r2SCAN molecular dynamics gives the recoil ejection of Cl from the surface of hydroxylated monoclinic HfO2(001), with 7.6 bridging OH per nm², then modified (OH replaced by Cl: 0.9 per nm²) (single trajectory, topmost Cl bonded to 2 Hf atoms of the slab and given 6.525 eV of kinetic energy along the outward normal, 1.06 nm² supercell, T = 0 K) a maximum attractive force on the departing Cl atom of 1.87 eV/Å, a height of the Cl atom above its initial position when the force peaks of 0.85 Å, a trajectory angle to the surface normal upon detachment of the chlorine of 8 deg, an in-plane kinetic energy of Cl on leaving the surface of 0.05 eV, a slab KE as Cl clears the surface of 0.41 eV and a max atomic displacement (slab atoms, at the time of Cl escape) of 0.64 Å.
r2SCAN molecular dynamics predicts that the recoil ejection of Cl from the surface of surface formed when 6.3 Cl atoms per nm² are added to clean Ge(100) with p(2×2) dimer buckling (4.026 eV Cl recoil perpendicular to and away from the surface, outermost site, 1 Cl–Ge surface bond, cell area 1.28 nm², 0 K, one run) has a maximum attractive force on the departing Cl atom of 2.43 eV/Å, a height of the Cl atom above its initial position when the force peaks of 0.58 Å, a trajectory angle to the surface normal upon detachment of the chlorine of 24 deg, an in-plane kinetic energy of Cl on leaving the surface of 0.06 eV, a slab KE as Cl clears the surface of 0.19 eV and a max atomic displacement (slab atoms, at the time of Cl escape) of 0.48 Å.